Computed values

TM gives LaO6SbTi in P312 a volume of 14 Å³/atom.